{"formula": "Nb4O5", "sg": "P4_2/nmc", "xc": "PBEsol+DMFT", "long-time d-shell moment in the paramagnet (maximum over sites) [Bohr magnetons]": 0.072, "largest instantaneous d-shell magnetic moment [Bohr magnetons]": 1.577}
{"formula": "WMoSTe3", "sg": "Pm", "case": "chlorine substitutional on tellurium (site 3 of 6), substituted fraction x = 1/12", "xc": "PBEsol+DMFT", "long-time d-shell moment in the paramagnet (maximum over sites) [Bohr magnetons]": 0.117, "largest instantaneous d-shell magnetic moment [Bohr magnetons]": 1.746}
{"formula": "MgTiFe4", "sg": "F-43m", "xc": "PBEsol+DMFT", "long-time d-shell moment in the paramagnet (maximum over sites) [Bohr magnetons]": 1.200, "largest instantaneous d-shell magnetic moment [Bohr magnetons]": 2.105}
{"formula": "Cr5Te6Se2", "sg": "C2/m", "case": "Mn substituting for Cr (next to 1 Cr, 1 Se and 5 Te), 1 in 10", "xc": "PBEsol+DMFT", "long-time d-shell moment in the paramagnet (maximum over sites) [Bohr magnetons]": 3.439, "largest instantaneous d-shell magnetic moment [Bohr magnetons]": 3.656}
{"formula": "Ba3CrN3(0001) slab", "sg": "P6_3/m", "case": "slab thickness = 5.4 Å", "xc": "PBEsol+DMFT", "long-time d-shell moment in the paramagnet (maximum over sites) [Bohr magnetons]": 0.000, "largest instantaneous d-shell magnetic moment [Bohr magnetons]": 1.669}
{"formula": "LaMn12", "sg": "I4/mmm", "case": "Mo substituting for Mn (14-fold site), 8.33% Mo", "xc": "PBEsol+DMFT", "long-time d-shell moment in the paramagnet (maximum over sites) [Bohr magnetons]": 2.964, "largest instantaneous d-shell magnetic moment [Bohr magnetons]": 3.304}
{"formula": "MnFe4CoNi2", "sg": "P2/m", "case": "neutral manganese on the cobalt site, 32 atoms/cell", "xc": "PBEsol+DMFT", "long-time d-shell moment in the paramagnet (maximum over sites) [Bohr magnetons]": 1.629, "largest instantaneous d-shell magnetic moment [Bohr magnetons]": 2.584}
{"formula": "RhCu3(100) slab", "sg": "I4/mmm", "case": "slab thickness = 5.5 Å", "xc": "PBEsol+DMFT", "long-time d-shell moment in the paramagnet (maximum over sites) [Bohr magnetons]": 0.362, "largest instantaneous d-shell magnetic moment [Bohr magnetons]": 1.151, "quasiparticle mass renormalization": 1.339}
{"formula": "Mn3Sn2", "sg": "R-3m", "xc": "PBEsol+DMFT", "remark": "not the ground state", "long-time d-shell moment in the paramagnet (maximum over sites) [Bohr magnetons]": 1.640, "largest instantaneous d-shell magnetic moment [Bohr magnetons]": 2.503, "quasiparticle mass renormalization": 3.816}
{"formula": "Mn2CrCGe(100) slab", "sg": "I4/mcm", "case": "slab thickness = 7.8 Å", "xc": "PBEsol+DMFT", "long-time d-shell moment in the paramagnet (maximum over sites) [Bohr magnetons]": 2.933, "largest instantaneous d-shell magnetic moment [Bohr magnetons]": 3.220}
{"formula": "Ti4VN4", "sg": "I4/m", "xc": "PBEsol+DMFT", "long-time d-shell moment in the paramagnet (maximum over sites) [Bohr magnetons]": 0.601, "largest instantaneous d-shell magnetic moment [Bohr magnetons]": 1.933}
{"formula": "Co7Pt", "sg": "Fm-3m", "xc": "PBEsol+DMFT", "long-time d-shell moment in the paramagnet (maximum over sites) [Bohr magnetons]": 1.089, "largest instantaneous d-shell magnetic moment [Bohr magnetons]": 1.728}
{"formula": "TiCo3", "sg": "P63/mmc", "xc": "PBEsol+DMFT", "long-time d-shell moment in the paramagnet (maximum over sites) [Bohr magnetons]": 0.405, "largest instantaneous d-shell magnetic moment [Bohr magnetons]": 1.617, "quasiparticle mass renormalization": 1.669}
{"formula": "mullite-type Bi2Fe4O9", "case": "fluorine substitutional on oxygen (site 3 of 4), substituted fraction x = 1/18", "xc": "PBEsol+DMFT", "remark": "not the ground state", "long-time d-shell moment in the paramagnet (maximum over sites) [Bohr magnetons]": 4.751, "largest instantaneous d-shell magnetic moment [Bohr magnetons]": 4.774}
{"formula": "FeB4O7", "sg": "Cmcm", "case": "manganese substitutional on iron, substituted fraction x = 1/4", "xc": "PBEsol+DMFT", "long-time d-shell moment in the paramagnet (maximum over sites) [Bohr magnetons]": 4.858, "largest instantaneous d-shell magnetic moment [Bohr magnetons]": 4.872}
{"formula": "Ti2V2AlN3", "sg": "P6_3/mmc", "xc": "PBEsol+DMFT", "long-time d-shell moment in the paramagnet (maximum over sites) [Bohr magnetons]": 0.430, "largest instantaneous d-shell magnetic moment [Bohr magnetons]": 1.894}
{"formula": "Fe8Al2Si", "sg": "C2/m", "case": "(001) surface, 5.3 Å film", "xc": "PBEsol+DMFT", "long-time d-shell moment in the paramagnet (maximum over sites) [Bohr magnetons]": 2.532, "largest instantaneous d-shell magnetic moment [Bohr magnetons]": 2.730}
{"formula": "YMnSiN(100) slab", "sg": "P4/nmm", "case": "slab thickness = 7.2 Å", "xc": "PBEsol+DMFT", "long-time d-shell moment in the paramagnet (maximum over sites) [Bohr magnetons]": 2.849, "largest instantaneous d-shell magnetic moment [Bohr magnetons]": 3.157}
{"formula": "KRhS2", "sg": "C2/m", "xc": "PBEsol+DMFT", "long-time d-shell moment in the paramagnet (maximum over sites) [Bohr magnetons]": 0.000, "largest instantaneous d-shell magnetic moment [Bohr magnetons]": 1.161}
{"formula": "Zr2MnCu", "sg": "P4/mmm", "case": "rhenium substitutional on manganese, substituted fraction x = 1/8", "xc": "PBEsol+DMFT", "long-time d-shell moment in the paramagnet (maximum over sites) [Bohr magnetons]": 0.299, "largest instantaneous d-shell magnetic moment [Bohr magnetons]": 1.871}
{"formula": "CrRh4Ga3", "sg": "R-3m", "case": "neutral Ga-on-Rh antisite (8-fold site), 32-atom cell", "xc": "PBEsol+DMFT", "long-time d-shell moment in the paramagnet (maximum over sites) [Bohr magnetons]": 3.828, "largest instantaneous d-shell magnetic moment [Bohr magnetons]": 3.997}
{"formula": "chalcopyrite CdSnP2", "sg": "I-42d", "case": "Mo substituting for Cd, 1 in 8", "xc": "PBEsol+DMFT", "long-time d-shell moment in the paramagnet (maximum over sites) [Bohr magnetons]": 0.268, "largest instantaneous d-shell magnetic moment [Bohr magnetons]": 1.663}
{"formula": "TiVAs", "sg": "P4/nmm", "xc": "PBEsol+DMFT", "long-time d-shell moment in the paramagnet (maximum over sites) [Bohr magnetons]": 0.145, "largest instantaneous d-shell magnetic moment [Bohr magnetons]": 1.818, "quasiparticle mass renormalization": 1.225}
{"formula": "Zr2Ti2CrN5(110) slab", "sg": "I4/mmm", "case": "slab thickness = 8.7 Å", "xc": "PBEsol+DMFT", "long-time d-shell moment in the paramagnet (maximum over sites) [Bohr magnetons]": 4.117, "largest instantaneous d-shell magnetic moment [Bohr magnetons]": 4.227}
{"formula": "wolframite-type magnesium molybdate", "sg": "P2/c", "case": "germanium substitutional on oxygen (next to 1 Mg and 2 Mo), substituted fraction x = 1/16", "xc": "PBEsol+DMFT", "long-time d-shell moment in the paramagnet (maximum over sites) [Bohr magnetons]": 0.843, "largest instantaneous d-shell magnetic moment [Bohr magnetons]": 1.663}
{"formula": "ScTiNi2", "sg": "P4/mmm", "case": "platinum substitutional on nickel, 6.25% Pt-doped", "xc": "PBEsol+DMFT", "long-time d-shell moment in the paramagnet (maximum over sites) [Bohr magnetons]": 0.132, "largest instantaneous d-shell magnetic moment [Bohr magnetons]": 1.636}
{"formula": "Mo5CuAl2", "sg": "P-4m2", "xc": "PBEsol+DMFT", "long-time d-shell moment in the paramagnet (maximum over sites) [Bohr magnetons]": 0.123, "largest instantaneous d-shell magnetic moment [Bohr magnetons]": 1.808}
{"formula": "HfCoSi(100) slab", "sg": "P4/nmm", "case": "slab thickness = 5.5 Å", "xc": "PBEsol+DMFT", "long-time d-shell moment in the paramagnet (maximum over sites) [Bohr magnetons]": 0.332, "largest instantaneous d-shell magnetic moment [Bohr magnetons]": 1.421, "quasiparticle mass renormalization": 1.300}
{"formula": "MgLa2MoO6", "sg": "R-3", "xc": "PBEsol+DMFT", "long-time d-shell moment in the paramagnet (maximum over sites) [Bohr magnetons]": 1.722, "largest instantaneous d-shell magnetic moment [Bohr magnetons]": 2.101}
{"formula": "Pd8Ag(110) slab", "sg": "I4/mmm", "case": "slab thickness = 11.7 Å", "xc": "PBEsol+DMFT", "long-time d-shell moment in the paramagnet (maximum over sites) [Bohr magnetons]": 0.129, "largest instantaneous d-shell magnetic moment [Bohr magnetons]": 0.727, "quasiparticle mass renormalization": 1.265}
{"formula": "D03 triiron silicide", "case": "palladium substitutional on iron (next to 8 Fe), 16.7% Pd-doped", "xc": "PBEsol+DMFT", "long-time d-shell moment in the paramagnet (maximum over sites) [Bohr magnetons]": 1.345, "largest instantaneous d-shell magnetic moment [Bohr magnetons]": 2.119}
{"formula": "Cr4AlTe8", "sg": "F-43m", "case": "neutral tellurium vacancy defect (3-fold site), 26 atoms/cell", "xc": "PBEsol+DMFT", "long-time d-shell moment in the paramagnet (maximum over sites) [Bohr magnetons]": 3.784, "largest instantaneous d-shell magnetic moment [Bohr magnetons]": 3.942}